Simulation summary

ordered ZrAs$_{1.5}$P$_{0.5}$ (Pm, #6), hafnium replacing zirconium (site 4 of 4), with 6.25% hafnium | GGA-PBE | density of electronic states g(E) within roughly 0.4 eV on either side of the Fermi level: 0.192 states/eV per atom
rock salt silicon carbide, aluminum replacing silicon, with 3.7% aluminum | GGA-PBE (remark: doubtful) | density of electronic states g(E) within roughly 0.4 eV on either side of the Fermi level: 0.149 states/eV per atom
Al$_{4}$In$_{2}$PAs$_{5}$ (Pm, #6) | PBE+D3(BJ) (remark: doubtful: it includes the strain energy of another functional's geometry) | alloy formation enthalpy from the Pm parent compounds In$_{6}$PAs$_{5}$ and Al$_{6}$PAs$_{5}$: 13.83 meV/atom
Ti$_{2}$NbAl$_{9}$ (P-1, #2) | GGA-PBE (remark: doubtful: it relaxed to a cell whose proportions differ from the given one's by over 8%) | density of electronic states g(E) within roughly 0.4 eV on either side of the Fermi level: 0.367 states/eV per atom
BiSbSTe2 (Cm) | MACE-MPA-0 (machine-learned potential) | modulus of rigidity (Hill average): 7.08 GPa | Young's modulus (Voigt–Reuss–Hill average): 16.89 GPa | highest Γ-point phonon frequency of the simulation cell: 222.7 cm⁻¹ | Poisson's ratio (Hill): 0.194 | longitudinal acoustic velocity (polycrystalline average): 1.755 km s⁻¹ | transverse sound velocity v$_{t}$ of the polycrystalline aggregate: 1.081 km s⁻¹
ordered Mg$_{0.5}$Cd$_{0.5}$SnO$_{3}$ (R3, #146) | MACE-MPA-0 (machine-learned potential) | enthalpy of formation: -1.91 eV atom⁻¹
Cs2SnI6 (Fm-3m) | GGA-PBE | enthalpy of formation: -1.06 eV atom⁻¹
tungsten mononitride (WN) (P6$_{3}$mc, #186) | r²SCAN | density of electronic states g(E) within roughly 0.4 eV on either side of the Fermi level: 0.632 states/eV per atom
ordered Sn$_{0.5}$Ge$_{0.125}$Si$_{0.375}$ (R3m, #160), boron replacing silicon (next to 3 Ge and 1 Si), 1-in-12 doping, with +1% equibiaxial strain parallel to (0001) | DFT-LDA | density of electronic states g(E) within roughly 0.4 eV on either side of the Fermi level: 0.162 states/eV per atom
silica (SiO$_{2}$) (Pna2$_{1}$, #33), (010) slab, 17.8 Å thick layer | DFT-LDA (remark: doubtful: it includes the strain energy of another functional's geometry) | surface formation energy: 2.08 J/m^2 [experimental value: SiO2 (amorphous): mean surface energy 0.259 J/m² (296 K, surface in air, HF solution calorimetry)]
ordered Cs$_{1.5}$Rb$_{0.5}$PdBiAs (Amm2, #38) | GGA-PBE | enthalpy of formation: -0.45 eV atom⁻¹
Ge$_{2}$SbGaTe$_{4}$Se (P3m1, #156), tin replacing antimony, 1/4 substitution | rVV10 (remark: doubtful) | substitution energy: -0.18 eV
Li$_{4}$Au$_{2}$GaPb (R3m, #160), tin replacing lead, 1/4 substitution | r²SCAN | density of electronic states g(E) within roughly 0.4 eV on either side of the Fermi level: 0.272 states/eV per atom
(100)-oriented YTiGe surface (P4/nmm, #129), 6.0 Å thick layer | revPBE | density of electronic states g(E) within roughly 0.2 eV on either side of the Fermi level: 1.473 states/eV per atom
rock-salt HfC (Fm-3m), neutral C vacancy, 32-atom cell, Hf-rich | MACE-MPA-0 (machine-learned potential) | formation energy E$_{f}$: -0.56 eV
tetragonal iron telluride, two-dimensional crystal, 1 monolayer | GGA-PBE | maximum atom-resolved spin moment: 1.854 μ_B
HfTa$_{2}$C$_{3}$ (I4/mmm, #139) | MACE-MPA-0 (machine-learned potential) | lowest optical-branch frequency at the BZ center (negative for an imaginary mode): 125.6 cm⁻¹
Sn$_{5}$SiGe$_{6}$ (P3m1, #156) | rev-vdW-DF2 | modulus of rigidity (Hill average): 26.60 GPa | Young's modulus (Voigt–Reuss–Hill average): 66.58 GPa | C11: 82.92 GPa | C12: 30.12 GPa | C13: 21.59 GPa
ordered CoBr$_{2.5}$Cl$_{0.5}$ (Amm2, #38) | rev-vdW-DF2 | avg. distance from Br to its 2 NNs: 2.392 Å
magnesium germanium nitride (MgGeN$_{2}$) (P3m1, #156), (11-20) slab, 6.4 Å thick layer | GGA-PBEsol | CBM depth below vacuum: 4.04 eV
titanium monosilicide (TiSi) (Cmmm, #65), (010) slab, 10.3 Å thick layer | GGA-PBEsol | nearest-neighbor distance averaged over all atoms: 2.617 Å | distance between the top and bottom atomic planes of the slab: 8.345 Å | shortest interatomic distance: 2.616 Å
yttrium niobate (YNbO$_{4}$) (P2$_{1}$, #4) | r2SCAN+rVV10 | theoretical E$_{g}$: 3.03 eV [experimental value: YNbO4 (C2/c): band gap 4.1 eV]
CuCrSnS$_{4}$ (Imma, #74), hafnium replacing tin, 1/4 substitution | GGA-PBEsol | substitution energy: -3.14 eV
Li$_{7}$Sn$_{2}$ (Cmmm, #65), neutral tin on the lithium site (site 1 of 6), 36-atom supercell, Li-rich conditions | LAK (remark: doubtful: it includes the strain energy of another functional's geometry) | formation energy E$_{f}$: 2.83 eV